Simulation summary

r2SCAN+rVV10 predicts that the band of the symmetric N-C stretch of CH3 bonded to N (3 modes per cell) at the reacting site after the step Hf-O-H* + Hf(NMe2)4 → Hf-O-Hf(NMe2)3* + HNMe2 (earlier: HfCl4 binds at O-H and loses Cl as HCl, then H2O replaces the grafted group's Cl with OH, releasing HCl (three times)) on Q³ α-cristobalite SiO2(101) surface (4.9 SiOH nm⁻²) (1.6 nm² surface cell) (remark: the product may have lower forms) has a bond length averaged over the stretching bonds of 1.454 Å, a longitudinal interatomic force constant (Cartesian IFC) of the bond of 19.8 eV/Å² and a relative contribution of the named vibration to the band of 77 %.